Calculated properties

LiNi₂P₂ (space group I4/mmm, No. 139), Mg at the Li position (Mg_Li), 1 in 5
functional: DFT-HSE06
remark: doubtful: it includes the strain energy of another functional's geometry
substitutional energy: 0.02 eV

pentamolybdenum trisilicide (Mo₅Si₃) (space group C2/c, No. 15), C at the Si position (C_Si) (next to 8 Mo and 2 Si), 1 in 12
functional: DFT-HSE06
substitutional energy: 3.24 eV

fluorite-type platinum dialuminide, Ge at the Pt position (Ge_Pt), 1 in 16
functional: MACE-MPA-0 (machine-learned potential)
substitutional energy: 2.17 eV

Cd₂S₃Se₃Zn₄ (space group Pm, No. 6), Cl at the Se position (Cl_Se) (site 2 of 3), 1 in 6
functional: DFT (LDA)
remark: doubtful: it includes the strain energy of another functional's geometry
substitutional energy: 0.53 eV